Simulation summary

Formula & Symmetry & Case & Method & Remark & E_form (EF at midgap) [eV] \\
\hline
monoclinic Sr3Al2P4 & C2/c, #15 & vacant Al site (VAl), in the growth that favours it most & r2SCAN with HSE06 band edges & further charges may be stable & 2.26 \\